DFT results

V3IrBe4 (space group Im-3m); r²SCAN; net spin moment 0.10 μ_B/atom
HfAsTe (space group Immm), wavelength: 633, thickness: 10; r2SCAN+D4; CIELAB chroma 4; solar absorptance αs (flat surface) 52 %; daylight transmission through a film of thickness 10 nm 35 %; photon-energy span of the hyperbolic band 0.00 eV
Ti2CO2 (space group R-3m); vdW-DF3-opt2; net spin moment 0.00 μ_B/atom
LiCd2Cl5 (space group P3m1); r2SCAN+D4; volumetric mass density 3.53 g cm⁻³; energy above the convex hull of competing phases 27 meV per atom
gallium trichloride (space group R-3c); rev-vdW-DF2; E_form -1.11 eV/atom; vs measured: GaCl3 (phase not stated): formation enthalpy = -125.4 kcal/mol (298 K)
NbSnSb (space group Fmmm); r2SCAN+rVV10; average volume per atom 21.9 A^3/atom
Tl2LaI5 (space group P21/m); r2SCAN+rVV10; E_form -1.22 eV/atom
Ag5Au3S4 (space group R-3m); r²SCAN; average volume per atom 20.4 A^3/atom
La2Sc4Al5 (space group I4/mmm); r²SCAN; net spin moment 0.00 μ_B/atom
FeNi2P2 (space group P-4m2); derived from r2SCAN and from harmonic phonons (PBEsol); volumetric heat capacity at 298 K (PBEsol, harmonic approximation) 3.04 MJ/(m³·K)
Cu3InCl6 (space group P31m); the Wannier-Mott model (on r2SCAN's masses and permittivity); Eb (Wannier-Mott) 0.385 eV; a_exc (Wannier-Mott) 4.5 Å
titanium dioxide (space group P2_1/c); r²SCAN; net spin moment 0.00 μ_B/atom
K3Cd16 (space group P4/nnc); r²SCAN; average volume per atom 25.6 A^3/atom
Pd3Zn4 (space group Immm); r2SCAN+rVV10; computed energy band gap 0.00 eV
LuO(OH)·H2O (space group P2_1); r2SCAN+D4; E_form -2.07 eV/atom
chromium tetraphosphide (space group C2/c); r²SCAN; volumetric mass density 3.75 g cm⁻³; atomisation energy per atom 3.72 eV/atom; D(EF) 0.18 per eV per atom